Computed values

Calculations on In3Ga3TeSe5Cl6 (space group P-1) with HSE06 hybrid DFT yield a calculated electronic band gap of 3.32 eV.

As measured, VO2 (monoclinic M) has a band gap of 0.7 eV (approximate, insulating low-temperature phase). Calculations on VO2 (space group I4/m) with r2SCAN+U yield a calculated electronic band gap of 1.00 eV.